Relaxed structures from a DFT study of Ge on Si's site near the interface of SiO2 on Si0.5Ge0.5(001) strained to Si

They can include metastable forms and reference structures, such as a clean host or a free molecule. Learned potentials proposed many of the starting structures, and made any amorphous part.

A periodic cell (Ge45H6O69Si88), relaxed in r2SCAN:
208
Lattice="10.8886 0 0 0 10.8886 0 0.5626 0.159 30.5215" pbc="T T T"
O 2.866 8.163 0.134
O 8.379 2.676 0.254
Si 4.385 4.137 0.637
Si 1.694 7.09 0.587
Si 3.938 9.323 0.625
Si 1.313 1.235 0.699
Si 9.138 9.097 0.742
Si 7.286 1.549 0.765
Si 9.448 3.786 0.85
Si 7.496 7.35 0.757
Si 2.793 5.396 1.867
Ge 5.619 8.231 1.941
Ge 5.716 2.798 2.048
Si 8.307 5.499 1.994
Ge 0.137 8.233 1.961
Si 2.812 10.883 1.997
Si 8.282 10.822 2.108
Ge 0.109 2.631 2.175
Ge 4.199 6.768 3.3
Ge 4.215 1.391 3.356
Si 1.529 4.088 3.392
Ge 9.709 6.796 3.423
Si 1.486 9.559 3.422
Si 7.014 4.164 3.467
Si 6.877 9.561 3.475
Ge 9.618 1.265 3.554
Si 2.871 8.181 4.734
Si 2.887 2.773 4.782
Si 8.318 2.77 4.846
Ge 0.167 5.402 4.844
Ge 5.551 5.441 4.824
Si 8.304 8.202 4.783
Ge 0.143 10.813 4.924
Ge 5.53 10.904 4.863
Ge 1.544 1.393 6.212
Ge 6.959 1.403 6.239
Si 4.191 4.092 6.23
Si 9.659 4.076 6.246
Ge 1.563 6.823 6.206
Ge 6.968 6.837 6.205
Si 4.15 9.519 6.206
Si 9.607 9.491 6.265
Ge 5.582 2.783 7.649
Si 2.865 5.431 7.632
Si 8.295 5.425 7.598
Ge 0.143 8.176 7.634
Ge 5.573 8.224 7.617
Si 2.834 10.865 7.611
Si 8.285 10.875 7.634
Ge 0.157 2.755 7.651
Ge 4.17 1.369 9.001
Ge 9.631 1.362 9.048
Si 1.543 4.092 9.043
Si 6.984 4.118 9.038
Ge 4.2 6.824 9.041
Ge 9.636 6.776 9.021
Si 1.506 9.542 9.029
Si 6.939 9.559 9.039
Si 2.879 2.754 10.437
Si 8.308 2.781 10.444
Ge 11.025 5.394 10.437
Si 2.852 8.226 10.431
Si 8.289 8.185 10.384
Ge 5.538 10.901 10.43
Ge 5.601 5.437 10.45
Ge 11.023 10.859 10.457
Ge 1.557 1.361 11.849
Ge 6.897 1.441 11.824
Si 4.215 4.096 11.841
Ge 1.525 6.805 11.815
Si 9.586 9.509 11.794
Si 4.157 9.586 11.848
Si 9.674 4.068 11.872
Ge 6.993 6.832 11.858
Si 8.207 10.864 13.118
Si 2.89 5.434 13.216
Ge 10.959 8.153 13.181
Ge 5.568 8.261 13.195
Ge 11.074 2.725 13.27
Ge 5.549 2.811 13.339
Si 8.344 5.424 13.251
Si 2.854 10.893 13.329
Ge 9.589 1.248 14.502
Si 1.624 4.077 14.637
Ge 4.213 6.872 14.602
Si 1.435 9.456 14.575
Si 6.91 9.61 14.607
Si 7.029 4.142 14.693
Ge 9.655 6.788 14.704
Ge 4.17 1.423 14.809
Si 8.319 8.331 15.95
Si 10.907 10.732 15.892
Si 8.372 2.676 15.963
Ge 11.16 5.408 16.033
Ge 5.785 5.691 16.017
Si 2.753 8.162 15.999
Si 3.048 3.011 16.247
Ge 5.622 10.925 16.163
O 1.011 0.987 16.528
Si 10.077 3.677 17.216
Si 3.863 9.735 17.293
Si 7.333 1.181 17.437
Si 4.298 4.605 17.384
Si 1.818 6.535 17.449
Ge 6.718 7.448 17.437
Si 9.446 9.727 17.427
Si 0.781 2.05 17.729
O 2.287 2.677 17.72
O 3.113 5.624 17.9
H 2.926 10.735 17.868
O 8.405 10.921 17.922
H 9.648 4.212 18.529
O 6.876 2.051 18.742
O 5.166 4.079 18.665
O 9.952 8.886 18.722
O 1.062 6.971 18.806
Si 5.202 8.705 18.813
O 11.226 1.208 19.037
O 7.506 6.959 19.017
Si 6.418 3.43 19.458
O 7.682 4.452 19.632
Ge 10.401 7.356 19.583
O 5.906 9.92 19.676
O 4.709 7.599 19.916
Si 8.28 5.943 19.952
Si 10.97 1.207 20.633
O 5.883 3.062 20.921
O 9.383 1.191 21.004
O 11.069 8.032 21.087
O 0.738 2.574 21.169
Si 5.681 10.399 21.214
O 0.722 10.728 21.236
O 4.651 0.746 21.349
O 3.309 2.961 21.545
Si 4.67 7.623 21.54
O 8.198 6.159 21.557
Si 4.75 2.305 21.782
O 7.08 10.921 21.791
O 1.649 4.958 21.911
Si 10.946 9.402 21.919
O 3.167 7.23 21.977
O 5.078 9.123 22.023
Si 8.627 0.268 22.113
Si 1.826 3.337 22.079
O 5.707 6.565 22.185
O 9.366 9.721 22.157
Si 7.117 6.039 22.773
Si 2.408 6.074 22.809
O 5.242 2.471 23.318
O 7.012 4.497 23.252
O 0.772 9.201 23.359
O 8.735 0.994 23.547
O 1.544 2.825 23.582
O 3.555 5.254 23.617
O 1.424 6.717 23.909
O 7.566 6.959 24.027
Si 6.209 3.439 24.186
H 1.959 3.263 24.333
Si 0.658 8.027 24.46
O 10.01 7.625 24.685
Si 8.129 1.182 25.023
O 7.207 2.51 25.047
O 5.319 4.289 25.234
Si 3.937 5.107 25.17
Si 8.588 7.185 25.266
O 7.263 10.749 25.428
O 2.717 4.241 25.807
O 4.094 6.562 25.838
O 1.28 8.52 25.857
O 9.374 1.416 26.028
O 8.732 5.773 26.06
O 5.508 8.803 26.218
O 8.051 8.354 26.262
H 2.762 10.539 26.262
Si 6.947 9.53 26.453
O 0.784 2.684 26.681
Si 4.588 7.659 26.922
Si 2.129 9.393 26.923
Si 2.058 3.569 27.122
Si 10.187 2.217 27.163
O 9.378 3.581 27.527
Si 8.996 5.162 27.534
O 3.286 8.407 27.533
O 3.171 2.627 27.811
O 5.33 4.169 27.943
O 6.95 10.179 27.942
O 5.447 6.846 28.042
O 1.669 4.766 28.124
O 1.135 9.944 28.081
O 10.22 6.016 28.199
O 5.417 1.464 28.255
O 10.384 1.17 28.39
O 7.641 5.348 28.391
Si 4.605 2.834 28.523
Si 6.053 5.46 28.627
Si 6.184 0.241 29.003
Si 0.615 5.534 29.07
Si 11.043 10.744 29.087
O 9.922 9.726 29.681
O 1.423 6.742 29.778
H 7.754 7.289 29.848
O 5.113 10.224 29.819
O 7.267 0.925 29.98
O 4.43 3.133 30.109
O 10.938 4.481 30.145
H 2.423 2.277 30.191
O 5.759 5.394 30.227
O 0.951 0.305 30.417

A periodic cell (Ge45H6O69Si88), relaxed in HSE06:
208
Lattice="10.8886 0 0 0 10.8886 0 0.5626 0.159 30.5215" pbc="T T T"
O 2.874 8.147 0.155
O 8.38 2.663 0.276
Si 4.403 4.15 0.633
Si 1.702 7.073 0.599
Si 3.942 9.309 0.642
Si 1.321 1.222 0.718
Si 7.286 1.534 0.773
Si 7.512 7.34 0.781
Si 9.147 9.097 0.756
Si 9.447 3.777 0.859
Si 2.814 5.394 1.881
Si 8.314 5.487 2.016
Ge 0.143 8.219 1.971
Ge 5.63 8.22 1.955
Si 2.806 10.856 2.014
Ge 5.717 2.79 2.051
Si 8.284 10.812 2.123
Ge 0.12 2.63 2.182
Ge 4.214 6.759 3.318
Ge 4.215 1.378 3.361
Si 1.546 4.08 3.402
Ge 9.717 6.784 3.439
Si 1.493 9.537 3.442
Si 7.019 4.149 3.479
Si 6.887 9.547 3.491
Ge 9.629 1.258 3.56
Si 2.882 8.167 4.75
Si 2.894 2.758 4.794
Ge 5.56 5.425 4.839
Si 8.312 8.187 4.799
Si 8.326 2.757 4.854
Ge 0.18 5.388 4.857
Ge 0.149 10.8 4.933
Ge 5.534 10.892 4.872
Ge 1.554 1.375 6.227
Ge 6.968 1.387 6.247
Si 4.198 4.076 6.241
Ge 1.577 6.808 6.22
Ge 6.981 6.816 6.226
Si 4.159 9.504 6.221
Si 9.667 4.058 6.257
Si 9.614 9.478 6.277
Si 2.876 5.413 7.644
Si 8.307 5.398 7.619
Ge 0.156 8.164 7.64
Ge 5.581 8.207 7.632
Si 2.845 10.845 7.628
Si 8.293 10.859 7.643
Ge 0.163 2.735 7.665
Ge 5.592 2.767 7.656
Ge 4.187 1.35 9.012
Ge 9.657 6.758 9.027
Si 1.516 9.523 9.046
Si 6.954 9.543 9.049
Ge 9.636 1.342 9.065
Si 1.553 4.074 9.051
Si 6.991 4.088 9.058
Ge 4.209 6.802 9.059
Si 2.892 2.739 10.438
Ge 11.042 5.378 10.45
Si 2.858 8.204 10.448
Si 8.307 8.165 10.383
Ge 5.559 10.886 10.445
Si 8.309 2.749 10.47
Ge 5.61 5.412 10.469
Ge 11.027 10.837 10.473
Ge 1.564 1.355 11.846
Ge 1.546 6.775 11.845
Si 9.598 9.472 11.81
Si 4.174 9.566 11.849
Ge 6.92 1.396 11.876
Si 4.223 4.063 11.858
Si 9.668 4.063 11.874
Ge 7.018 6.813 11.856
Si 2.917 5.404 13.246
Ge 10.959 8.111 13.207
Ge 5.598 8.241 13.186
Si 8.227 10.791 13.169
Ge 11.072 2.727 13.256
Si 8.351 5.415 13.272
Si 2.865 10.88 13.306
Ge 5.561 2.789 13.366
Ge 9.613 1.24 14.491
Si 1.463 9.442 14.546
Si 1.591 4.077 14.646
Ge 4.288 6.838 14.605
Si 7.029 4.148 14.719
Si 6.921 9.529 14.668
Ge 4.166 1.381 14.806
Ge 9.643 6.773 14.761
Si 8.372 2.656 15.935
Si 2.821 8.158 15.931
Si 10.938 10.712 15.857
Ge 11.128 5.379 16.095
Ge 5.836 5.702 16.108
Si 8.262 8.222 16.087
Si 3.015 2.979 16.195
Ge 5.608 10.873 16.158
O 1.079 0.856 16.596
Si 10.074 3.586 17.227
Si 4.245 4.573 17.321
Si 3.982 9.579 17.346
Si 7.294 1.175 17.385
Si 1.864 6.574 17.36
Si 9.422 9.764 17.355
Si 0.808 1.992 17.718
O 2.295 2.651 17.684
Ge 6.948 7.166 17.787
O 3.092 5.616 17.855
O 8.398 10.95 17.86
H 3.062 10.528 18.028
O 5.004 3.948 18.615
H 9.618 3.967 18.573
O 6.789 1.996 18.699
O 1.254 7.248 18.708
O 9.955 9.057 18.735
Si 5.338 8.546 18.893
O 0.354 1.227 19.067
Si 6.299 3.377 19.377
O 7.521 4.445 19.427
O 9.607 6.272 19.466
Ge 10.664 7.659 19.488
Si 8.007 5.982 19.664
O 5.916 9.851 19.725
O 4.772 7.523 20.05
Si 10.94 1.259 20.648
O 5.826 3.082 20.875
O 9.35 1.194 21
O 11.123 8.136 21.085
O 0.667 2.636 21.188
O 7.756 6.305 21.248
Si 5.648 10.405 21.227
O 4.645 0.775 21.314
O 0.724 10.812 21.287
O 3.251 2.963 21.547
Si 4.589 7.668 21.656
Si 4.707 2.331 21.754
O 7.059 10.892 21.814
O 1.603 4.99 21.916
O 3.065 7.282 22.011
Si 10.966 9.487 21.961
Si 8.603 0.273 22.115
Si 1.78 3.37 22.086
O 4.969 9.192 22.065
O 9.379 9.744 22.167
O 5.544 6.67 22.481
Si 7.035 6.099 22.69
Si 2.335 6.102 22.834
O 6.993 4.543 23.151
O 5.22 2.522 23.278
O 0.795 9.249 23.381
O 8.714 0.992 23.547
O 1.502 2.859 23.588
O 3.464 5.271 23.638
O 1.343 6.739 23.926
O 7.733 6.947 23.879
Si 6.204 3.498 24.115
H 1.949 3.274 24.331
Si 0.672 8.089 24.494
O 10.026 7.759 24.773
Si 8.094 1.219 25.01
O 7.199 2.565 24.976
O 5.331 4.361 25.168
Si 3.919 5.127 25.168
Si 8.597 7.219 25.219
O 7.207 10.807 25.439
O 2.745 4.217 25.826
O 1.359 8.582 25.85
O 4.054 6.575 25.852
O 9.336 1.453 26.015
O 8.75 5.822 26.038
O 7.958 8.366 26.175
O 5.45 8.832 26.218
Si 6.892 9.558 26.429
H 2.819 10.588 26.358
O 0.787 2.669 26.679
Si 4.565 7.666 26.932
Si 2.158 9.43 26.966
Si 10.176 2.23 27.146
Si 2.057 3.557 27.128
O 9.392 3.612 27.493
Si 9.004 5.19 27.505
O 3.281 8.41 27.58
O 3.163 2.624 27.837
O 5.336 4.158 27.931
O 6.92 10.175 27.933
O 5.44 6.839 28.025
O 1.645 4.752 28.118
O 1.122 9.957 28.093
O 10.221 6.029 28.199
O 5.409 1.462 28.281
O 7.639 5.363 28.348
O 10.355 1.169 28.364
Si 4.604 2.836 28.531
Si 6.055 5.456 28.606
Si 6.179 0.234 29.014
Si 0.606 5.527 29.073
Si 11.025 10.762 29.087
O 9.921 9.738 29.699
O 1.435 6.711 29.796
O 5.12 10.22 29.844
H 7.779 7.259 29.874
O 7.269 0.911 29.986
O 4.43 3.156 30.109
O 10.913 4.483 30.145
H 2.491 2.251 30.237
O 5.777 5.39 30.207
O 0.931 0.346 30.406

A periodic cell (Ge45H6O69Si88, charge -1, net moment 1 μB), relaxed in HSE06:
208
Lattice="10.8886 0 0 0 10.8886 0 0.5626 0.159 30.5215" pbc="T T T"
O 2.875 8.153 0.146
O 8.382 2.667 0.272
Si 4.405 4.154 0.647
Si 1.706 7.082 0.61
Si 1.327 1.232 0.73
Si 3.941 9.312 0.651
Si 7.289 1.542 0.784
Si 7.514 7.348 0.795
Si 9.146 9.102 0.765
Si 9.444 3.779 0.872
Si 2.813 5.399 1.886
Si 8.314 5.489 2.022
Ge 0.143 8.227 1.978
Ge 5.629 8.228 1.964
Si 2.807 10.859 2.021
Ge 5.719 2.795 2.062
Si 8.284 10.815 2.13
Ge 0.117 2.631 2.192
Ge 4.212 6.765 3.327
Ge 4.213 1.382 3.37
Si 1.548 4.082 3.406
Ge 9.716 6.789 3.445
Si 1.495 9.541 3.449
Si 7.024 4.154 3.488
Si 6.889 9.552 3.498
Ge 9.623 1.261 3.573
Si 2.892 2.765 4.795
Ge 5.563 5.427 4.845
Si 2.881 8.171 4.752
Si 8.31 8.194 4.796
Si 8.324 2.766 4.859
Ge 0.179 5.386 4.86
Ge 0.149 10.799 4.94
Ge 5.534 10.891 4.878
Ge 1.56 1.377 6.232
Si 4.195 4.077 6.243
Ge 1.581 6.807 6.222
Ge 6.989 6.821 6.231
Si 4.155 9.502 6.225
Ge 6.972 1.389 6.251
Si 9.666 4.057 6.264
Si 9.609 9.477 6.279
Si 2.874 5.408 7.641
Si 8.306 5.394 7.616
Ge 0.155 8.166 7.635
Ge 5.581 8.211 7.631
Si 2.844 10.839 7.626
Si 8.289 10.854 7.638
Ge 0.162 2.739 7.664
Ge 5.59 2.771 7.653
Ge 4.185 1.35 9.01
Si 1.557 4.073 9.05
Ge 9.652 6.76 9.023
Si 1.519 9.519 9.043
Si 6.957 9.542 9.048
Ge 9.63 1.342 9.06
Si 6.996 4.086 9.054
Ge 4.204 6.802 9.056
Si 2.892 2.74 10.433
Ge 11.042 5.375 10.441
Si 2.858 8.206 10.441
Si 8.307 8.168 10.376
Ge 5.559 10.88 10.437
Si 8.308 2.751 10.463
Ge 5.61 5.406 10.459
Ge 11.026 10.829 10.465
Ge 1.567 1.348 11.836
Ge 1.552 6.77 11.838
Ge 7.021 6.808 11.847
Si 9.599 9.467 11.807
Si 4.17 9.564 11.84
Ge 6.925 1.391 11.869
Si 4.225 4.059 11.851
Si 9.667 4.061 11.866
Ge 11.074 2.727 13.24
Si 2.918 5.396 13.236
Ge 10.962 8.109 13.197
Ge 5.598 8.24 13.172
Si 8.229 10.784 13.163
Si 8.35 5.409 13.261
Si 2.864 10.873 13.297
Ge 5.562 2.786 13.357
Ge 9.616 1.239 14.481
Si 1.464 9.439 14.539
Si 1.593 4.072 14.634
Ge 4.285 6.837 14.594
Si 7.031 4.145 14.71
Ge 9.642 6.769 14.749
Si 6.921 9.524 14.659
Ge 4.163 1.379 14.796
Si 10.935 10.706 15.845
Si 8.373 2.653 15.925
Si 2.821 8.157 15.925
Ge 11.13 5.377 16.082
Ge 5.835 5.699 16.095
Si 8.261 8.217 16.076
Ge 5.61 10.872 16.148
Si 3.014 2.977 16.183
O 1.076 0.838 16.607
Si 10.075 3.585 17.213
Si 4.245 4.572 17.307
Si 1.867 6.569 17.35
Si 3.986 9.577 17.338
Si 9.418 9.759 17.34
Si 7.297 1.171 17.374
Si 0.806 1.991 17.707
O 2.295 2.647 17.677
Ge 6.946 7.16 17.776
O 3.095 5.614 17.855
O 8.398 10.945 17.861
H 3.072 10.521 18.037
O 5.003 3.944 18.606
H 9.625 3.962 18.564
O 6.792 1.99 18.695
O 1.257 7.237 18.707
O 9.954 9.055 18.728
Si 5.341 8.541 18.883
O 0.358 1.244 19.072
Si 6.298 3.373 19.365
O 7.52 4.44 19.431
O 9.605 6.267 19.469
Ge 10.662 7.655 19.472
Si 8.002 5.981 19.654
O 5.918 9.845 19.726
O 4.776 7.522 20.05
Si 10.936 1.262 20.646
O 5.82 3.079 20.866
O 9.345 1.194 20.999
O 11.118 8.133 21.075
O 0.658 2.632 21.211
O 7.752 6.305 21.244
Si 5.646 10.403 21.222
O 4.64 0.772 21.312
O 0.717 10.81 21.282
O 3.247 2.959 21.551
Si 4.706 2.329 21.747
Si 4.59 7.668 21.652
O 7.052 10.894 21.818
O 1.602 4.989 21.92
Si 10.959 9.482 21.948
O 3.066 7.281 22.01
Si 8.599 0.271 22.111
Si 1.778 3.37 22.095
O 4.965 9.193 22.066
O 9.371 9.74 22.159
O 5.544 6.673 22.485
Si 7.036 6.101 22.686
Si 2.335 6.103 22.834
O 6.993 4.544 23.149
O 5.221 2.52 23.271
O 0.788 9.248 23.37
O 8.716 0.986 23.545
O 1.509 2.868 23.602
O 3.463 5.273 23.641
O 1.341 6.741 23.923
O 7.737 6.945 23.878
Si 6.203 3.497 24.109
H 1.95 3.288 24.345
Si 0.67 8.093 24.489
O 10.025 7.764 24.773
Si 8.099 1.221 25.009
O 7.201 2.565 24.967
O 5.329 4.356 25.164
Si 3.921 5.13 25.17
Si 8.596 7.221 25.22
O 7.212 10.811 25.444
O 2.744 4.23 25.835
O 4.067 6.581 25.845
O 1.363 8.593 25.838
O 9.345 1.464 26.005
O 8.753 5.826 26.039
O 7.957 8.37 26.174
O 5.45 8.839 26.225
Si 6.894 9.564 26.439
H 2.829 10.587 26.362
O 0.791 2.678 26.683
Si 4.568 7.668 26.935
Si 2.158 9.431 26.967
Si 10.179 2.235 27.147
Si 2.06 3.564 27.14
O 9.392 3.616 27.488
Si 9.007 5.196 27.51
O 3.277 8.405 27.574
O 3.17 2.63 27.837
O 5.342 4.161 27.93
O 6.924 10.182 27.938
O 5.443 6.84 28.023
O 1.646 4.757 28.128
O 1.117 9.96 28.083
O 10.228 6.032 28.197
O 5.41 1.463 28.28
O 7.641 5.368 28.346
O 10.354 1.168 28.355
Si 4.61 2.84 28.538
Si 6.057 5.458 28.614
Si 6.18 0.239 29.026
Si 0.606 5.533 29.087
Si 11.029 10.767 29.091
O 9.928 9.745 29.703
O 1.435 6.718 29.8
O 5.12 10.222 29.845
H 7.776 7.267 29.888
O 7.27 0.924 29.989
O 4.438 3.162 30.111
O 10.906 4.488 30.148
O 5.777 5.392 30.21
H 2.498 2.27 30.256
O 0.948 0.363 30.391
